Simulation summary

With RPA@r²SCAN, we obtain for Al2TaC2 (C2/m) (C2/m order) an energy relative to the ordered C2/c structure of 1.582 meV/atom.
With r²SCAN+D3(BJ), we obtain for ordered In0.5Al0.5S0.25Te0.75 (P3m1, trigonal) a density of 4.657 g cm⁻³, an average distance from each atom to its closest neighbor of 2.649 Å, an a-axis length of 4.086 Å, a c lattice constant of 17.22 Å and an average distance from the Al site to its 4 nearest neighbors of 2.644 Å.
Calculations on Ni2PbGa2 (P63/mmc) (on the lattice of Pt2PbGa2) with r2SCAN yield a N(E) within ~0.2 eV of E_F of 0.484 states/eV per atom, an isotropic shear modulus μ (Hill approximation) of 24.48 GPa, a VRH-averaged elastic modulus E of 60.40 GPa, a C11 of 65.01 GPa, a C12 of 29.27 GPa and a C13 of 23.24 GPa.
Calculations on UIr2Ge2 (uranium iridium germanide) (I4/mmm, tetragonal) (+3% biaxial strain in the (001) plane) with HSEsol (remark: not the ground state) yield a theoretical bandgap energy of 0.00 eV.
With PBEsol, we obtain for ordered Ba2.5Sr0.5LaIn4 (I4/mmm, tetragonal) (+2% biaxial strain in the (100) plane, other dimensions held) a N(E) within ~0.4 eV of E_F of 0.747 states/eV per atom, a strain-induced change in total energy of 6.747 meV/atom and a ⟨σ_∥⟩ (tension positive) of 1.500 GPa.
With r²SCAN+SOC, we obtain for Ga4Al3Sb4As3 (Imm2, orthorhombic) (remark: doubtful) a CBM effective mass of 0.08 m_e.
With SevenNet-0 (machine-learned potential), we obtain for FeCo4Ni2Pd intermetallic (Pm, monoclinic) a bulk modulus of 179 GPa.
Calculations on VMnGa intermetallic (I4mm, tetragonal) with r2SCAN yield a N(E) within ~0.2 eV of E_F of 0.971 states/eV per atom and a Fermi velocity averaged over the Fermi surface of 2.359 10⁵ m/s.